Computed values

- NbZr5N6 [P4/mmm]: PBEsol+DMFT calculated band gap 0.00 eV
- Rb2PbSe2O8 [R-3m]: HSE06 calculated band gap 5.27 eV
- TiV3 [P4/mmm], on the lattice of TiNb3: AM05+SOC calculated band gap 0.00 eV
- ordered Hg0.8Cd0.2Se0.2Te0.8 [R3m], constrained to the Hg4ZnSeTe4 lattice: B3LYP calculated band gap 0.23 eV
- RbTlPb2Cl6 [R3], constrained to the KTlPb2Cl6 lattice: r2SCAN calculated band gap 3.32 eV
- magnesium metasilicate [Ibam]: GW (G₀W₀@r2SCAN) calculated band gap 7.38 eV [lab value: MgSiO3 (enstatite, Pbca): band gap = 8.8 eV (300 K, normal-incidence specular reflectance)]
- Ga2S2Se [Imm2]: M06-SX calculated band gap 1.97 eV
- Ta5Rh [Cmmm]: r2SCAN calculated band gap 0.00 eV